Crystal, Symmetry, Functional, Remark, Formation energy referenced to the R3c phases of ZnHfO3 and ZnSiO3 [meV per atom]
Zn2HfSiO6, R3, MS2, doubtful: it includes the strain energy of another functional's geometry, -11.21